Crystal	Space group	System	Method	Remark	Result
zircon (ZrSiO₄)	-	substitutional Al on the Si site neighboring an O monovacancy, charge +2, spin 1/2, about C1 symmetry, nucleus: Zr with 8 O at 2.10 to 2.28 Å, 2.24 Å from the atom with the most spin	r²SCAN on HSE06 geometries	the isotropic part lacks core polarization; in a test radical the isotropic part was over 25% off the all-electron value	anisotropic component (A∥ − A_iso)/2 of the ⁹¹Zr hyperfine tensor 0.18 MHz
transition state of the gas-phase ligand exchange Ni(acac)2 + Al(CH3)3 → Ni(acac)(CH3) + Al(acac)(CH3)2	-	triplet path, step 2 of 2; acac: acetylacetonate	ωB97X-D3(BJ)	-	distance between the Ni and O atoms whose bond is broken in the reaction 2.00 angstrom; Mayer bond order (MBO) of the Ni–O bond cleaved during the reaction 0.72; distance between the Al and C atoms whose bond is broken in the reaction 2.46 angstrom; Mayer bond order (MBO) of the Al–C bond cleaved during the reaction 0.41; r(Ni–C) for the bond made in the reaction 2.08 angstrom; Mayer bond order of the Ni–C bond formed in the reaction 0.71
SiO₂/Si₀.₅Ge₀.₅(001) strained to Si	-	Si dangling bond (backed by two Si and one Ge, a centre of the Pb family) near the interface, 0.9 Å into the Si0.5Ge0.5 from interface 1, total charge 0, reaction: Si-H + H′2 → Si-H′ + HH′	HSE06	one path at one site in one model; this method missed its lab check	initial-state energy relative to the isolated neutral passivated site and gas-phase H₂ 0.14 eV; transition-state energy ETS referenced to the isolated neutral passivated dangling bond and H₂(g) 2.64 eV
tetragonal TaAl₃	I4/mmm	C in an interstitial position neighboring an Al monovacancy, V_Al at Wyckoff 4d, D0₂₂ (Al3Ti-type)	PBEsol	not checked against measurements	formation energy relative to the most stable C site in the extreme Al-rich limit, where a native defect has zero formation energy 1.57 eV; formation energy relative to the most stable C site in the extreme Ta-rich limit, where a native defect has zero formation energy 0.82 eV; relative formation energy of C (most stable site = 0) at chemical potentials midway between the two limits 1.19 eV
OH-terminated m-ZrO₂(001) (7.5 bridging OH nm⁻²)	-	surface O atom (bonded to 2 Zr, and to Si of the adsorbate; accepting an H bond from O; 0.1 Å below the adsorbate-free surface's top heavy atom) beside reacted SiMe3Cl (split into C3H9Si (on O) and Cl (on Zr)), at a coverage of 0.93/nm²	HSE06 ΔSCF on r²SCAN+rVV10 geometries	its lab check passed, but had no case like this; other products may be lower	O 1s core-level binding energy (CLBE, from the surface's pre-adsorption vacuum level, aligned to one measured peak) 536.00 eV; O 1s CLS relative to the substrate component 0.95 eV
bilayer of CdI₂-type ZnCl₂ on HfS₂ with parallel layers in AbC/AbC stacking	-	site letters run upward, cations lowercase and anions uppercase, layers constrained to equal in-plane lattice constants	optB86b-vdW	not checked against measurements	VBM relative to the vacuum level above -6.343 eV; vacuum-aligned CBM (top-side vacuum reference) -5.266 eV
cubic Y2O3	Ia-3	Si on Y's site, on the Y site with 6 O neighbours at a mean 2.28 Å, net spin 0 μB at charge -1 and 1 μB at charge -2, in a metastable form at charge -2	HISS	it has rearranged away from the named sites	ΔQ (-1/-2) 2.85 amu^½ Å; max. atomic displacement, -1/-2 0.14 angstrom
cubic HfN	Fm3̄m	Fe diffusion by exchange with a vacancy, N-site substitutional–vacancy pair, vacancy also on the N site	r2SCAN	-	Q_Bader(Fe), lowest-energy state -2.01 e; magnetic moment of the iron atom in the minimum-energy configuration 0 Bohr magnetons; defect relaxation volume in the ground state 10.5 Å³; minimum Fe-Hf distance in the ground state 2.31 angstrom
amorphous In-Ga-Zn oxide (In:Ga:Zn = 1:2:1)	-	H atom (neighbours Ga at 1.66 Å (which has 4 O), Ga at 1.75 Å (4 O); nearest O at 2.35 and 2.40 Å) at an O vacancy with one H 3.9 Å away (charge -1; as H on metal; the missing O was bonded to 1 In, 2 Ga and 1 Zn; the metals nearest to the vacant site are Ga at 1.8 Å, In at 2.0 Å, In at 2.2 Å, Zn at 2.5 Å and In at 3.2 Å)	HSE06 on r²SCAN geometries	such values missed their lab check, which had only other elements; a learned potential made the glass; the structure isn't a minimum in HSE06; metals trap two of the electrons, and in HSE06 such forms are almost never as stable as charge +1	C_Q(²H) 0.092 MHz; asymmetry parameter of the nuclear quadrupole interaction 0.12
hydrogen-terminated silicon (111) with one Si-H bond per top-layer atom	-	etch step (*Si)3SiH + OH(g) → (*Si)3Si• + H2O(g) (OH• taking H), periodic slab with a lateral area of 1.15 nm²	HSE06-D3(BJ)//r²SCAN+rVV10	its k-points omit Γ, so the gap may be too wide	calculated initial thin-slab band gap including surface states 1.85 eV; slab valence band maximum (VBM) including surface states, relative to vacuum, before reaction -5.27 eV; E_LUMO − E_vac of the slab before reaction -3.42 eV; calculated thin-slab band gap including surface states after the reaction step and removal of any gaseous product 1.50 eV; highest occupied energy level of the slab relative to vacuum after the reaction step and removal of any gaseous product -5.30 eV; lowest unoccupied orbital energy ε_LUMO of the slab relative to E_vac (post-step, any volatile product removed) -3.80 eV
clean α-Al₂O₃(11̄02) surface	-	ordered monolayer of the amine C12H27N (R-NH2 → RNH2*, R = dodecyl), packing density 2.74 molecules/nm², 2 per supercell	rev-vdW-DF2	-	number of gauche torsions along the tails, Ng 1 per cell; avg. no. of bonds to substrate 1 per molecule; avg. bond length, adsorbate N to substrate Al 2.01 angstrom
zero-bias junction of FE Hf₀.₅Zr₀.₅O₂(001) (Pca2_1) with Ti-terminated TiN(111) on both sides	-	8 cation planes thick, ordered alloy, rock-salt TiN strained to fit the film, abrupt single-domain model, polarization counted from cubic fluorite, with Ru in place of the metal of the electrode's first plane at its top interface, at the top electrode	PBEsol with a finer k-mesh on r²SCAN+rVV10 geometries	the same calculation in r2SCAN+rVV10 missed its lab check; includes any change in the interface's bonding	change in electron Schottky barrier height on polarization reversal (P away from minus toward the electrode) -1.24 eV